First-principles data

YHf11In16 [#65] by HSE06 => electronic density of states near the Fermi level (within about 0.4 eV) 0.500 states/eV per atom
ordered Zr0.5Ti0.5Se2 [#10], hafnium replacing zirconium, 1 of 4 replaced by vdW-DF => electronic density of states near the Fermi level (within about 0.4 eV) 0.258 states/eV per atom
CrNi3S4 [P-43m], P substituting for S, 1 in 16 by r²SCAN => electronic density of states near the Fermi level (within about 0.4 eV) 0.648 states/eV per atom, spin polarisation near the Fermi level -25.75 %, net μ_spin per cell 4.653 μ_B, largest atomic spin magnetic moment 0.449 μ_B
Cr4AgZnTe4Se4 [#44] by PBEsol => electronic density of states near the Fermi level (within about 0.4 eV) 0.284 states/eV per atom, spin polarisation near the Fermi level 55.56 %, largest atomic spin magnetic moment 2.926 μ_B, excess enthalpy over a mechanical mixture of F-43m Cr4AgZnTe8 and F-43m Cr4AgZnSe8 18.69 meV atom⁻¹
BaIrNiSi2 [#119], silver replacing iridium, 1 of 5 replaced by HSE06 => electronic density of states near the Fermi level (within about 0.4 eV) 0.404 states/eV per atom
Sc4Ru3In [P4/mmm], Zr substituting for Sc, 1 in 16 by PBEsol => electronic density of states near the Fermi level (within about 0.4 eV) 0.520 states/eV per atom
Fe2Pt3Ni3 [#98] by PBEsol => electronic density of states near the Fermi level (within about 0.4 eV) 0.948 states/eV per atom, spin polarisation near the Fermi level -52.79 %, largest atomic spin magnetic moment 3.088 μ_B
La3In4Ge [#140], neutral germanium-site vacancy, periodic cell with 32 atoms by PBEsol => electronic density of states near the Fermi level (within about 0.4 eV) 0.663 states/eV per atom
PrZn3P3 [P63/mmc], Ga substituting for Zn (3-fold site), 1 in 18 by PBEsol => electronic density of states near the Fermi level (within about 0.4 eV) 0.840 states/eV per atom, spin polarisation near the Fermi level 93.23 %, net μ_spin per cell 12.99 μ_B, largest atomic spin magnetic moment 2.022 μ_B
Pd5SnGe [#123] by r2SCAN+D3(BJ)-ATM => electronic density of states near the Fermi level (within about 0.4 eV) 0.203 states/eV per atom
Sc4RhPd2In [#166], neutral indium antisite on the palladium site, periodic cell with 32 atoms by r²SCAN => electronic density of states near the Fermi level (within about 0.4 eV) 0.594 states/eV per atom
Mn2FePt3Ni6 [P4/mmm] by PBEsol => electronic density of states near the Fermi level (within about 0.4 eV) 0.929 states/eV per atom, spin polarisation near the Fermi level -5.21 %, largest atomic spin magnetic moment 3.370 μ_B
ZnGa5O8 [#119], neutral oxygen-site vacancy (next to 4 Ga), periodic cell with 28 atoms by LDA => electronic density of states near the Fermi level (within about 0.4 eV) 0.055 states/eV per atom
D022 Pd3In, silicon replacing palladium (site 2 of 2), 1 of 24 replaced by BEEF-vdW => electronic density of states near the Fermi level (within about 0.4 eV) 0.422 states/eV per atom
WZrSe3Te [#164], indium replacing zirconium, 16.7% In substitution by LDA => electronic density of states near the Fermi level (within about 0.4 eV) 0.275 states/eV per atom
ZrTaV2Ge2 [#99], titanium replacing zirconium, 1 of 4 replaced by r²SCAN => electronic density of states near the Fermi level (within about 0.4 eV) 0.454 states/eV per atom
SrPd4Si2 [#136], neutral boron in an interstitial position, periodic cell with 28 atoms by LDA => electronic density of states near the Fermi level (within about 0.4 eV) 0.445 states/eV per atom
Hf2Zr5C3N4 [Cm], neutral Zr vacancy (site 3 of 5), 42-atom cell by r²SCAN => electronic density of states near the Fermi level (within about 0.4 eV) 0.208 states/eV per atom
PtSnNb2S8, freestanding sheet by HSE06 => electronic density of states near the Fermi level (within about 0.4 eV) 0.231 states/eV per atom
PdAgF4 [#15], sulfur replacing fluorine (2-fold site), 1 of 16 replaced by PBEsol => electronic density of states near the Fermi level (within about 0.4 eV) 0.377 states/eV per atom
Ca2ScAg3 [#123] by MS-PBEl => electronic density of states near the Fermi level (within about 0.4 eV) 0.684 states/eV per atom
VGa2O4 [Imma], neutral O interstitial, 28-atom cell by PBEsol (remark: doubtful: this method may have relaxed the cell to another structure than the given one) => electronic density of states near the Fermi level (within about 0.4 eV) 0.258 states/eV per atom, largest atomic spin magnetic moment 1.707 μ_B
GeSi3C3Sn [#1], phosphorus replacing carbon (site 6 of 6), 1 of 12 replaced by PBEsol => electronic density of states near the Fermi level (within about 0.4 eV) 0.189 states/eV per atom
Y6ZnSe5 [#12] by r²SCAN => electronic density of states near the Fermi level (within about 0.4 eV) 0.340 states/eV per atom